| crystal | system | method | Ge-Si Wiberg bond order (bond to the leaving group) | net atomic charge of the germanium centre from intrinsic atomic orbitals [e] | IAO charge on the leaving Si [e] |
|---|---|---|---|---|---|
| intermediate in the aqueous oxidation of the Ge-Si bond of Ge(SiH3)(OH)F-SiH3 (a cluster model of SiGe) by peracetic acid | 3 further explicit waters, etchant at 1 mol/L, multistep oxidation; at this point: with the bond whole | ωB97M-V/SMD//B3LYP-D4 | 0.45 | 0.64 | 0.80 |
| first transition state in the aqueous oxidation of the Ge-Si bond of Ge(OH)-Si at a corner of a ten-atom cage cut from silicon and capped with H, as on a (111) face, with Si elsewhere (a cluster model of SiGe) by peracetic acid | 3 further explicit waters, etchant at 1 mol/L, multistep oxidation; at this point: Si-O forms | ωB97M-V/SMD//B3LYP-D4 | 0.95 | 0.28 | 0.37 |